DFT results

Task: estimate the HSE result for As2 K1 Te1 (space group Pnma).
Answer: computed smallest direct band-gap energy E_g,dir 1.51 eV

Q: What does HSE give for ilmenite-type TlSbO3?
A: The computed smallest direct band-gap energy E_g,dir is 3.51 eV.